Crystal, Symmetry, Theory, Result
RuIn4, Im-3m, r²SCAN, interband ε2 (0.5 eV) 43; interband ε2 (0.75 eV) 11; interband ε2 (1 eV) 3.5; interband ε2 (1.25 eV) 2.0; interband ε2 (1.5 eV) 2.2; interband ε2 (2 eV) 21
Ca2PtGe2, "P4/mbm, no. 127", r²SCAN, interband ε2 (0.5 eV) 3.6; interband ε2 (0.75 eV) 8.2; interband ε2 (1 eV) 9.8; interband ε2 (1.25 eV) 12; interband ε2 (1.5 eV) 22; interband ε2 (2 eV) 12
MgCo4P2, P42/mnm, r²SCAN, interband ε2 (3 eV) 12; interband ε2 (5 eV) 6.7
Ta7Nb2, "P-3m1, no. 164", r²SCAN, interband ε2 (0.5 eV) 37; interband ε2 (0.75 eV) 11; interband ε2 (1 eV) 8.2; interband ε2 (1.25 eV) 8.6; interband ε2 (1.5 eV) 8.1; interband ε2 (2 eV) 7.2